Task: estimate the DFT-r2SCAN result for KSrSb (#129).
Answer: computed smallest direct gap 1.727 eV

Task: estimate the DFT-HSE06 result for Cd4S3Se (Pmm2).
Answer: computed smallest direct gap 1.752 eV

Task: estimate the HSEsol result for C20H28Br2O4 (#14) (at 4 GPa).
Answer: computed smallest direct gap 4.715 eV

Task: estimate the DFT-PBEsol result for In4SiO8 (#12) (at 8 GPa).
Answer: computed smallest direct gap 1.468 eV

Task: estimate the vdW-DF3-opt2 result for SnGe3Si6 (#160) (remark: doubtful: the gap is so narrow that the bands may be crossed or inverted).
Answer: computed smallest direct gap 0.072 eV

Q: What does DFT-HSE06 give for In3Ga4P4As3 (#160)?
A: The computed smallest direct gap is 0.939 eV.

Q: What does DFT-r2SCAN give for Al6Si5 (#167) (at 10 GPa)?
A: The computed smallest direct gap is 1.179 eV.

Task: estimate the MN15-L result for Cs2AuIrCl6 (#225).
Answer: computed smallest direct gap 0.797 eV